Simulation summary

Q: What does r²SCAN+rVV10 give for the (310) facet of F48 Mo7 Se1 [Im-3m] (remark: perhaps lowered by a distortion)?
A: The E_surf is 0.02 J m-2.

Q: What does r2SCAN give for the (310) surface of Nb3Ir [Pm-3n]?
A: The E_surf is 2.84 J m-2.

Q: What does r²SCAN+rVV10 give for the (11-1) facet of Hf4 O1 [P2/m]?
A: The E_surf is 2.15 J m-2.

Task: estimate the r2SCAN result for the (310) facet of Ge2 Ni4 Zr1 [P4_2/mnm] (NSP calculation).
Answer: E_surf 2.00 J m-2

Task: estimate the r²SCAN+rVV10 result for the (20-1) surface of InSn16(BF4)7F28 [Cm] (remark: perhaps lowered by a distortion).
Answer: E_surf 0.25 J m-2

Q: What does r2SCAN give for the (130) facet of Cs1 Li12 Na3 O16 Si4 [I4/m] (remark: may be polar)?
A: The E_surf is 0.92 J m-2.

Task: estimate the r2SCAN result for the (010) facet of Ba1 P2 [P2_1/c].
Answer: E_surf 0.49 J m-2

Q: What does r2SCAN give for the (112) facet of Th2 Tl1 [I4/mcm]?
A: The E_surf is 1.06 J m-2.

Task: estimate the r2SCAN result for the (0001) facet of Ir1 La6 O12 [R-3].
Answer: E_surf 0.72 J m-2

Task: estimate the r2SCAN result for the (11-20) facet of Co17 Zr2 [R-3m].
Answer: E_surf 2.35 J m-2

Q: What does r²SCAN+rVV10 give for the (100) facet of Na2 Se3 Zn2 [C2/c]?
A: The E_surf is 0.42 J m-2.

Task: estimate the r2SCAN result for the (111) facet of O8 Sr3 Ta2 [C2/c].
Answer: E_surf 0.66 J m-2

Task: estimate the r2SCAN result for the (010) facet of Al2 Au3 Sr3 [Cmcm].
Answer: E_surf 0.48 J m-2

Task: estimate the r2SCAN result for the (01-18) surface of ErLu2Fe9 [R-3m].
Answer: E_surf 1.92 J m-2

Q: What does r2SCAN give for the (106) facet of Cu1 Ga1 S3 Zn1 [I-42d]?
A: The E_surf is 0.63 J m-2.

Q: What does r²SCAN+rVV10 give for the (111) facet of Br6 In2 Sn1 [P-1]?
A: The E_surf is 0.15 J m-2.

Task: estimate the r2SCAN result for the (10-11) facet of F48 Ga1 Na8 Ni8 Tl7 [P312].
Answer: E_surf 0.47 J m-2

Q: What does r²SCAN+rVV10 give for the (311) facet of S2 Sb1 [C2/m]?
A: The E_surf is 0.36 J m-2.

Q: What does r²SCAN+rVV10 give for the (110) surface of Li2CdSb [Fm-3m]?
A: The E_surf is 0.59 J m-2.

Q: What does r2SCAN give for the (211) surface of β′-AgZn [Pm-3m]?
A: The E_surf is 1.01 J m-2.

Task: estimate the r2SCAN result for the (20-1) surface of Ga8Nb7PO32 [Cm].
Answer: E_surf 0.53 J m-2

Task: estimate the r2SCAN result for the (210) surface of Zn3P2S8 [P-4n2] (remark: may be polar).
Answer: E_surf 0.42 J m-2

Task: estimate the r2SCAN result for the (102) facet of tetragonal Ta5Si3.
Answer: E_surf 2.69 J m-2

Q: What does r2SCAN give for the (111) surface of La4AuGe3 [Pmm2]?
A: The E_surf is 0.78 J m-2.